Simulation summary

At the r2SCAN ΔSCF on r2SCAN+rVV10 geometries level, an N atom (bonded to 3 H, and to Hf of the surface; donating an H bond to O) of intact adsorbed NH3 on clean (001)-oriented monoclinic HfO2 surface (0.95 nm⁻² coverage) (remark: its lab check passed, but had no case like this; the surface is metastable, as it has a lower form) shows a N 1s BE (vs. E_vac of the adsorbate-free surface, one-point calibration to experiment) of 406.02 eV.
At the r2SCAN+rVV10 level, an F atom (bonded to Ti; one of 4 alike) of intact adsorbed TiF4 on trimethylsilylated α-cristobalite SiO2(101) (2.4 OSiMe3/nm², 2.4 OH/nm²) (0.61 nm⁻² coverage) (remark: one of several forms of this termination) shows a F-Ti bond distance of 1.77 Å and a vertical distance above the highest heavy atom of the adsorbate-free surface of -0.8 Å.